compound	symmetry	system	method	remark	top optical phonon [cm⁻¹]
monoclinic SiCl3	#12	+2.25% [010]/[100] shear strain	MACE-MPA-0+D3(BJ) (machine-learned potential)	without LO-TO splitting	602
orthorhombic NbPt2Ti3	#26	-	PET-OMat-S (machine-learned potential)	without LO-TO splitting	284